Simulation summary

Compound, Case, Theory, Remark, Activation energy from the adsorbed state [eV], ΔE_TS vs. isolated reactants [eV], "Backward activation energy E_a,b [eV]"
α-cristobalite SiO2(101) with 4.9 NH2 per nm², "etch step (*O)3Si(NH2) + HF(g) → (*O)2SiF(NH2) + *OH (HF breaking the Si-O back bond, with a neighbouring group of the surface as the proton's relay), 1.63 nm² cell", r²SCAN+rVV10, "this method missed its lab check on barriers; the surface is metastable, as it has a lower form", 1.37, 0.62, 0.94